Compound & Symmetry & Functional & Result \\
\hline
Li3Y2As2P & P-3m1 & r2SCAN+rVV10 & mass density 4.16 g/cm3; energy relative to the most stable decomposition products 134 meV atom⁻¹; cohesive energy per atom 4.11 eV per atom \\
MgI$_{2}$ & No. 186 & HSE & calculated direct gap E$_{g}$^dir 4.75 eV \\
NpCaF$_{5}$ & No. 9 & r²SCAN & E$_{form}$ -4.15 eV per atom \\
NiCo$_{3}$ & No. 123 & r²SCAN & volume 10.9 Å³/atom \\
InPd$_{3}$ & No. 221 & r²SCAN & G-modulus 39 GPa; elastic modulus (E) 107 GPa \\
Fe$_{2}$Ba$_{3}$O$_{6}$ & No. 2 & r2SCAN+U & E$_{form}$ -2.37 eV per atom \\
NaHfPS & R3m & HSE & calculated energy band gap 1.28 eV \\
Cs2PbHgF6 & R-3 & r2SCAN+rVV10 & E$_{form}$ -2.49 eV per atom \\